Computed values

DFT-r2SCAN gives a neutral O vacancy in rhombohedral Sc3CrO6 [R-3, no. 148] an E_f(VX) for the most electronegative element X of 6.26 eV and a net moment change per monovacancy (ΔM_vac) of 0.00 Bohr magnetons.
DFT-r2SCAN predicts that a neutral N vacancy in Zr5BN4 [I4/m] has an E_f(VX) for the most electronegative element X of 3.62 eV and a net moment change per monovacancy (ΔM_vac) of 0.00 Bohr magnetons.
DFT-r2SCAN gives a neutral Ir vacancy in HoIr [Pm-3m] (remark: 4f moments left out) an E_f(VX) for the most electronegative element X of 1.27 eV and a net moment change per monovacancy (ΔM_vac) of 1.1 Bohr magnetons.
DFT-r2SCAN predicts that a neutral N vacancy in rhombohedral ordered Hf0.8Ti0.2N [R-3m, no. 166] has an E_f(VX) for the most electronegative element X of 3.22 eV and a net moment change per monovacancy (ΔM_vac) of 0.00 Bohr magnetons.